First-principles data

Crystal	Symmetry	Case	Theory	Remark	Local magnetic moment of the Cr defect atom along the cell's [μB]
orthorhombic titanium disilicide	Fddd, No. 70	Cr at the Si position, a < b < c axis setting	RPBE	it's magnetic in only some functionals	1.97
cubic silver	Fm3̄m, No. 225	substitutional Cr impurity	RPBE	-	4.01
cubic scandium trialuminide	Pm3̄m, No. 221	Cr at the Sc position	DFT (PBEsol)	-	2.37
orthorhombic nickel monosilicide	Pnma, No. 62	Cr at the Si position	RPBE	-	3.16